α-Al2O3 (#167), Zr atom occupying an Al lattice site complexed with a Ca atom occupying an Al lattice site (Zr_Al–Ca_Al), global-minimum configuration found for each charge state
functional: HSE06
remark: not checked against measurements
lowest principal value of the force dipole tensor at defect charge q = 0 (positive when it dilates the crystal): 28.0 eV
middle principal value of the elastic dipole tensor P_ij at q = 0 (positive = expands the crystal): 41.1 eV
maximum eigenvalue of the elastic dipole tensor P_ij for q = 0 (positive = expansive): 41.1 eV

amorphous In-Ga-Zn-O (In:Ga:Zn = 1:2:1), In atom (with a share of the trapped electrons; neighbours O at 2.16, 2.24, 2.26, 2.48 and 2.49 Å; nearest metal Ga at 2.72 Å; 2.92 Å from the defect) at interstitial H (charge -1; as a hydroxyl; nearest metals Ga at 2.3 Å, Ga at 2.4 Å, In at 2.5 Å, Ga at 2.6 Å and In at 2.9 Å)
functional: r²SCAN
remark: a learned potential made the glass; metals trap two of the electrons, and in HSE06 such forms are almost never as stable as charge +1; includes a lasting rearrangement of the glass
defect-induced increase in the s-electron population of the atom's sphere: 0.10

2H-WSe2 (P63/mmc) with 6.25% of the Se atoms replaced by F (2.0×10²¹ cm⁻³), layered bulk, q = 0 dopants in a periodic supercell, cell fixed at the host r2SCAN+rVV10 lattice, dopant site m, spin-orbit coupling not included
functional: r²SCAN on r²SCAN+rVV10 geometries
remark: not checked against measurements; another form is close in energy, and other methods may prefer it
K→H conduction valley energy at fraction 0.25 relative to the conduction band edge (undoped host): 0.255 eV
doping-induced change in the energy of the conduction valley at 0.25 of the way along K→H relative to the CBM: 0.005 eV
E_v − E_v,K (undoped host): 0.224 eV
change on doping of the energy by which the K valence valley sits below E_V: -0.002 eV

SiCl4 adsorbed on the Si-terminated (011) surface of MnP-type RhSi (axes b < a < c) with 7.6 Cl per nm² adsorbed beforehand, slab area 1.58 × 10⁻¹⁴ cm² per cell
functional: rev-vdW-DF2
remark: this method missed its lab check on clean surfaces
adsorption energy, with more negative values meaning stronger binding: -0.33 eV
change in adsorption energy relative to the clean surface (positive = weaker binding): 0.10 eV